DFT results

## zinc-blende GeSi, platinum substitutional on silicon (Pt_{Si}), ordered approximant, 1×10²⁶ neutral defects/m³
PBEsol (partly with r2SCAN force constants) + T-matrix and Boltzmann transport results
remark: the same calculation in r2SCAN missed its lab check; may not be converged in the phonon mesh; rough, as its electronic state depends on the k-points; the real, disordered material conducts heat much less well; rough, as an atom is too loosely held to be harmonic; the force constants are rough
lattice thermal conductivity at 300 K (free paths limited by boundaries to 20 nm): 6.30 W/(m K)
lattice thermal conductivity at 300 K (free paths limited by boundaries to 100 nm): 10.9 W/(m K)
lattice thermal conductivity at 300 K (free paths limited by boundaries to 1000 nm): 14.4 W/(m K)

## low-density amorphous InGaZnO4 (5.53 g/cm³), In atom (bonded to 4 O; 3.28 Å from the defect) at an O vacancy holding one H (charge +1; as H on metal; the missing O was bonded to 1 In, 1 Ga and 2 Zn; nearest metals Ga at 1.9 Å, Zn at 2.0 Å, In at 2.3 Å, Zn at 2.6 Å and Ga at 3.5 Å)
LAK on r2SCAN geometries results
remark: such values missed their lab check, which had only other elements; a learned potential made the glass; the sign means little, as η is near 1
quadrupole coupling C_Q of ¹¹⁵In: 181 MHz

## monoclinic HfO2, ruthenium substitutional on hafnium (Ru_{Hf}), charge +2, spin 1, about C1 symmetry, nucleus: Hf with 7 O at 2.03 to 2.23 Å, 3.43 Å from the atom with the most spin
r2SCAN on HSE06 geometries results
net spin on the atom (in its Voronoi cell): 0.002 electrons

## Sm-doped orthorhombic Pbcn HfO2 with 6.25% of cation sites doped and charge-compensating O vacancies on 1.56% of O sites, 0 GPa, Hf30Sm2O63 quasirandom supercell, single configuration
HSE06 on r2SCAN+rVV10 geometries results
remark: not checked against measurements; 4f levels left out
highest filled level relative to the polar Pca21 phase's (aligned at the anions): -0.18 eV
lowest empty level relative to the polar Pca21 phase's (aligned at the anions): 0.28 eV

## clean W(110), methoxo(methyl)bis(methylcyclopentadienyl)hafnium adsorbed on a full inhibitor layer of bis(dimethylamino)dimethylsilane (bound by SiMe2(NMe2)2 → SiC4H12N* + C2H6N*; 1.3 per nm²), less one molecule per cell,, in-plane cell area 1.48 nm²
r2SCAN+rVV10 results
shortest distance from the molecule's C to the surface's W: 2.28 Å
shortest distance from the molecule's O to the surface's W: 2.13 Å
shortest distance from the molecule's Hf to the surface's W: 2.85 Å
height of the precursor's Hf above the undisturbed layer's top heavy atom: -0.9 Å
net Bader charge of the adsorbed molecule: -1.08 e

## CH3NH2 dissociation into CH3 and NH2 on the Si-terminated (011) surface of MnP-type RhSi (lattice axes b < a < c)
RPBE//rev-vdW-DF2 results
activation barrier from the adsorbed reactant: 1.90 eV
energy of the transition state relative to the gas-phase reactant: 1.08 eV

## clean monoclinic ZrO2(-111) slab, surface O atom (bonded to 2 Zr, and to C of the adsorbate; level with the adsorbate-free surface's top heavy atom) beside intact adsorbed acetylacetone (enol), adsorbed at a surface density of 0.75 × 10¹⁴ per cm²
r2SCAN+rVV10 results
remark: at best metastable, as a reacted form is lower
shortest bond length O-Zr: 2.09 Å
longest bond length O-Zr: 2.22 Å
bond length O-C (to the adsorbate): 1.41 Å

## H-capped silicon (100)-(2×1) surface, one H on each atom of the dimers, reaction Si-H* + SiH2I2 → Si-I* + SiH3I, 1.18 nm² surface unit cell, gas-phase pressure of 10 Pa
transition-state theory on HSE06-D3(BJ)//r2SCAN+rVV10 results
remark: not checked against measurements
log10 of the rate constant of desorption of the gaseous product in s⁻¹ (250 °C): 13.0

## zinc-blende GaP [F-43m], interstitial P, charge 0, spin 1/2, about Cs symmetry, nucleus: P with 4 Ga at 2.36 to 2.39 Å, 3.12 Å from the atom with the most spin, mean of 2 alike
HSE06 results
net spin on the atom (in its Voronoi cell): 0.023 electrons
net s spin on the atom (in its PAW sphere): 0.005 electrons
net p spin on the atom (in its PAW sphere): 0.010 electrons
net d spin on the atom (in its PAW sphere): 0.001 electrons

## reaction HCN* → CH* + N* on Ir(111) precovered with 5.8 CH per nm², slab cell with a surface area of 1.03 nm²
RPBE//rev-vdW-DF2 results
remark: not checked against measurements
reaction energy (each species adsorbed separately): -0.42 eV

## bare TiN(100), MoCl5 adsorbed on a full inhibitor layer of 3-hexyne (bound by hexyne → C6H9* + ½ H2; 2.8 per nm²), less one molecule per cell,, 1.78 nm² cell
r2SCAN+rVV10 results
remark: not checked against measurements; its electronic state is in doubt
molecular adsorption energy (negative if bound): -5.36 eV

## bare Ru(0001), (cyclopentadienyl)trimethoxohafnium adsorbed on a full inhibitor layer of acetic acid (bound by AcOH → C2H3O2* + ½ H2; 7.6 per nm²), less one molecule per cell,, 1.57 nm² cell
rev-vdW-DF2//r2SCAN+rVV10 results
remark: not checked against measurements
molecular adsorption energy (negative if bound): -0.64 eV